Calculated properties

According to r2SCAN+rVV10, the reaction Si-O + H2S → Si-SH + H-O of one molecule with one Si-O bond in organosilicate glass (SiCOH) with one methyl group to three Si (modelled as Si30C10O55H30) (at one 1.6 Å bond picked as typical, with the attacked Si bonded to 4 O, and the leaving O to 2 Si at an angle of 145° to the bond) (remark: the glass is a bond-switching model) has a zero-point shift in the energy of the molecular precursor state at the bond (free gas and empty glass as reference) of 0.06 eV, a zero-point energy correction to the transition-state energy relative to the free gas and the empty glass of 0.05 eV and a reaction-energy zero-point correction ΔZPE (free gas and pristine glass as reference) of 0.15 eV.
According to HSE06+D3(BJ)//r2SCAN+rVV10, an adsorbed 4-atom Mn cluster on hydroxylated monoclinic-phase HfO₂(1̄11) carrying 2.3 terminal and 2.3 bridging OH per nm² (unreacted on the surface) (remark: the same calculation in r2SCAN+rVV10 missed its lab check; rests on an intact structure that is metastable against reacting with the surface) has a flat-lying to heaped or upright conversion energy of 0.13 eV.
At the r2SCAN meta-GGA level, Cl_Cu at the θ-CuAl₂(001)/TiN(001) CSL interface with Al termination of the θ-CuAl₂ (A = 0.72 nm² per solute, coincidence lattice of 1:4 surface meshes, azimuthal rotation 0°, TiN strained by 0.3% and 0.3%) (remark: not checked against measurements; an idealized interface, with no sites tried inside the TiN) shows a free-surface segregation energy from its most stable form, off the lattice sites beside an empty Cu site, in bulk CuAl2 (negative if bound) (solute on the TiN fracture surface) of -3.54 eV.
According to PBEsol on r2SCAN geometries, dissolved Zn in ZrB2 (P6/mmm) (rich limits set by the pure elements or spontaneous vacancies, ignoring other compounds) (remark: the same calculation in r2SCAN missed its lab check; may not be converged with the cell's size; this route is in doubt) has an equilibrium activation energy Q for diffusion via Zr vacancies in the Zr-rich limit, measured from its lowest-energy site of 13.95 eV and a Q (V_Zr mechanism, equilibrium, B-rich, from the most stable site) of 7.20 eV.
At the DD-PBE0 on HSE06 geometries level, the Naᵢ–C_Si complex in α-quartz SiO₂ (#154) (charge 0, spin 1/2, about C1 symmetry, nucleus: Si with 4 O at 1.60 to 1.65 Å, 2.69 Å from the atom with the most spin) (remark: the isotropic part lacks core polarization) shows an isotropic ²⁹Si hyperfine parameter A_iso of -15.1 MHz and a b(²⁹Si) (A∥ = a + 2b) of -1.79 MHz.
According to RPBE//r2SCAN+rVV10, the etch step *Zn + *OH + HBr(g) → *Zn-Br + H2O(g) (HBr turning OH into H2O) on hydroxylated wurtzite ZnO(10-10), with 3.0 terminal OH, 3.0 bridging OH and 3.0 H2O per nm² (supercell cross-section 1.34 nm²) (remark: not checked against measurements; no saddle was found) has an overall barrier height (greatest energy of any state above any preceding one, desorption steps included) of 0.05 eV.
According to r2SCAN+rVV10, the band of the Ga-O stretch of O bonded to Ga and W (mixed with the W-O stretch of O bonded to Ga and W; one mode per cell) at the reacting site after the step O-WF5* + H2O → O-WF4(OH)* + HF (earlier: WF6 binds at O-H and loses F as HF) on amorphous InGaZnO₄ surface model (OH coverage = 6.9 nm⁻²) (supercell cross-section 1.2 nm²) (remark: such values missed their lab check in r2SCAN+rVV10; one small patch, and a learned potential made the glass; the product may have lower forms; less sure, as it couples to atoms that were held) has an ω_harm of 462 cm^-1 and a harmonic wavenumber ν̃ of the deuterated analogue (D instead of H) of 449 cm^-1.
According to r2SCAN molecular dynamics, the recoil ejection of F from the surface of fluorinated bixbyite In2O3(111), with 10.1 F per nm² (one trajectory with 5.52 eV imparted along the outward normal to F lying 0.39 Å below the uppermost atom and held to the surface by 2 F-In bonds, 1.78 nm² surface cell at 0 K) has a magnetisation integrated within the F's atomic spheres at t = 7.39 fs of 0.00 μ_B, a magnetisation integrated within the F's atomic spheres at t = 15.84 fs of 0.00 μ_B, a magnetisation integrated within the F's atomic spheres at t = 24.3 fs of 0.00 μ_B, a magnetisation integrated within the F's atomic spheres at t = 36.74 fs of 0.31 μ_B, a magnetisation integrated within the F's atomic spheres at t = 51.71 fs of 0.45 μ_B and a magnetisation integrated within the F's atomic spheres at t = 68.7 fs of 0.53 μ_B.
According to transition-state theory on HSE06-D3(BJ)//r2SCAN+rVV10, the reaction O-Al(NMe2)2* + H2O → O-Al(NMe2)(OH)* + HNMe2 (co-reactant's ligand exchange; following O-H* + Al(NMe2)3 → O-Al(NMe2)2* + HNMe2; the grafted Al is bonded to one O and one OH of the surface) on hydroxylated α-phase Al₂O₃(0001) at 15.3 bridging OH per nm² (slab area 1.37 nm² per cell) (remark: r2SCAN+rVV10 missed its lab check on barriers) has a log10(k/s⁻¹) for barrier crossing from an intermediate at 100 °C of 6.9, a log10(k/s⁻¹) for barrier crossing from an intermediate at 200 °C of 8.0, a log10(k/s⁻¹) for barrier crossing from an intermediate at 300 °C of 8.7 and a log10(k/s⁻¹) for barrier crossing from an intermediate at 400 °C of 9.2.
According to RPBE at r2SCAN's lattice, the Ca_Zr–C_O complex in monoclinic ZrO₂ (#14) (charge state +4, 3-fold coordinated O site, C1 symmetry) has a mean C–O distance (defect C to 3 O neighbours) of 1.290 Å.
At the HSE06 hybrid DFT level, a Si atom (bonded to 1 N at 1.76 Å and 3 Si at 2.35 to 2.47 Å; 1.3 Å from the defect's centre; 0.7 Å into the Si from the interface) at an O vacancy (charge 0; 0.5 Å into the amorphous Si2N2O from the interface) in a stack of (001)Si/Si₂N₂O structure (remark: one small model of the interface) shows a ground-state IAO charge of Si of 0.38 e.
At the PBEsol on r2SCAN+rVV10 geometries level, the W/o-Hf₀.₅Zr₀.₅O₂/W stack in short circuit ((001)-oriented Pca2_1 film, (110)-oriented metal) (8 cation planes thick, ordered alloy, bcc W strained to fit the film, single domain, polarization counted from cubic fluorite, with Ge in place of all the outermost cations at its top interface, polarized toward the top interface) (remark: not checked against measurements; an interface reacted) shows an out-of-plane E-field in the film (negative if depolarizing) of -0.3 MV/cm.
According to rev-vdW-DF2, gaseous Fe(C20H28) (C20H28 has SMILES CC(C)(C)C([c-]1cccc1)C([c-]1cccc1)C(C)(C)C) (from the crystal with space group Pbca, 8 formula units per primitive cell) has a permanent dipole moment of 0.65 D and an average Fe–C bond length of 2.022 Å.
At the HSE06-D3(BJ)//r2SCAN+rVV10 level, the reaction Ti(CH3COO)3* + CH3COOH(g) → Ti(CH3COO)4* + H* (on O) at a top Ti atom (originally bonded to 5 O) on bare anatase TiO2(101) (1.55 nm² cell) (remark: not checked against measurements; a state may be metastable; the last uptake includes an O atom's return to its site) shows a ΔE_uptake of the ligand of -1.13 eV.
According to r2SCAN meta-GGA, an O atom (bonded to 3 In; 2.66 Å from the defect) at an O vacancy with one H 3.0 Å away (charge -1; as H on metal; the missing O was bonded to 1 Ga and 2 Zn; the metals nearest to the vacant site are Ga at 1.6 Å, Zn at 1.7 Å, Zn at 2.0 Å, Zn at 3.0 Å and Zn at 3.2 Å) in amorphous InGaZnO_x (In/Ga/Zn molar ratio 5/1/3) (remark: not checked against measurements; a learned potential made the glass; it may ionize in a larger cell; metals trap two of the electrons, and in HSE06 such forms are almost never as stable as charge +1; without the cell's charged background, about 0.2 eV higher per unit of positive charge; with the core hole its sign may differ) has an initial-state O 1s core-level binding energy shift relative to the O average in the defect-free film of -0.52 eV and an initial-state O 1s core-level binding energy shift relative to the same atom in the defect-free structure of -0.26 eV.
At the rev-vdW-DF2//r2SCAN+rVV10 level, atomic N adsorbed on AlN(0001), with OH on three in four of the top Al atoms and H2O on the rest (coverage 1.00 per nm², reacted: NH (with H from the surface, on O)) (remark: not checked against measurements; the slab has an unscreened polarization field; the surface is metastable, as it has a lower form; other products may be lower) shows an adsorption energy of the reacted state relative to the gas-phase molecule (negative if exothermic) of -2.16 eV.
At the PBEsol at r2SCAN's lattice level, F on O's site in HfZrO4 (Pc) (polar orthorhombic phase, Hf and Zr in alternate (001) planes, charge -1, at a 3-fold site of O, C1 symmetry, atom: the defect's F, with 2 Zr, 1 Hf and 4 O as neighbours) shows an Einstein frequency along the stiffest axis (all other atoms fixed) of 414 cm^-1.
According to RPBE, tetragonal MoSi₂(110) ∥ 3C-SiC(111) (Si-terminated) coincidence interface with Al on an Mo site (A = 0.71 nm² per solute, coincidence lattice of 4:9 surface meshes, azimuthal rotation 0.1°, SiC strained by -2% and -2.3%) (remark: the same calculation in r2SCAN missed its lab check; an idealized interface, with no sites tried inside the SiC; includes a transfer of charge that parted faces wouldn't have) has an effect of solute on work of separation, per solute atom, Rice-Wang (positive = cohesion-enhancing, negative = embrittling), SiC-side fracture surface carrying the solute of -1.18 eV.
According to HSE06 hybrid DFT, Si on Ga's site next to a vacancy of P in zinc-blende GaP (F-43m) (charge -1, spin 1/2, about C1 symmetry, nucleus: P with 4 Ga at 2.35 to 2.41 Å, 2.41 Å from the atom with the most spin) (remark: a lower, rearranged state exists) has an integrated spin magnetization in the atom's Voronoi volume of 0.069 electrons, a Ns↑ − Ns↓ in the atom's PAW sphere of 0.008 electrons, a net p-electron spin within the atom's projector augmented-wave sphere of 0.029 electrons and an integrated d spin density inside the atomic PAW sphere of 0.003 electrons.
According to HSE06 hybrid DFT, oxygen interstitial near the heterointerface of an amorphous ZrO₂ film on amorphous Al₂O₃ (a-Al₂O₃, 0.2 Å from interface 2, neighbours 1 Al + 1 O + 2 Zr at q = 0, 1 Al + 2 Zr at q = -2) (remark: one site in one model; this method missed its lab check) has a Fermi contact coupling of 17O at the atom carrying the most spin, charge state -1 of -76.7 MHz.
According to RPBE-D3//r2SCAN+rVV10, hexafluoroacetylacetone in its enol form on a pristine MgO(100) surface (coverage 0.71 per nm², reacted: split into C5HO2F6 (on Mg) and H (on O), 1 O-H bond opened) (remark: not checked against measurements; other products may be lower) has an adsorption energy of the reacted state relative to the gas-phase molecule (negative if exothermic) of -1.74 eV.
According to RPBE, an O vacancy near the interface of SiO2 on the polar faces of GaN (3.0 Å into the amorphous SiO2 from interface 1, the Ga face, (0001), of GaN against SiO2, total charge 0, reaction: among the atoms of Si-Si + a free H atom, a step that breaks Ga-O and forms Si-H) (remark: one path at one site in one model; not checked against measurements) has an E_final (ref. neutral site + isolated H atom) of -1.38 eV.
According to DFT-LDA, P21/c monoclinic HfO₂ in which Se occupies 1.56% of the anion sites (unstrained Hf₃₂O₆₃Se supercell) (remark: not checked against measurements) has an energy relative to the polar orthorhombic Pca2_1 phase of -55.6 meV per formula unit.
At the BEEF-vdW on rev-vdW-DF2 geometries level, an ordered monolayer of the sulfonic acid C12H26O3S (R-SO3H → RSO3* + ½ H2, R = dodecyl) on bare NiAl(110) surface (molecules packed at 3.46 per nm², 2 to a cell) (remark: not checked against measurements) shows a ΔE_rxn per molecule (vs uncoated surface + gas, negative if favourable) of -2.46 eV and a WF of the uncoated surface of 4.91 eV.